Simulation summary

MACE-MPA-0 (machine-learned potential) run on Ga₄Al₂N₅P (P3m1) finished: stiffness matrix element C44 = 58.55 GPa, Hill-averaged Poisson ratio = 0.269, Vickers hardness (empirical model) = 10.63 GPa, longitudinal acoustic velocity (polycrystalline average) = 6.863 km s⁻¹, transverse elastic wave velocity in the polycrystal = 3.859 km s⁻¹, Debye temperature from elastic constants = 547.9 K